Task: estimate the SG4 result for a (101) film of GeTh2 (about 12 Å thick, with Zn for the outermost Ge).
Answer: electronic density of states near the Fermi level (within about 0.2 eV) 1.165 states/eV per atom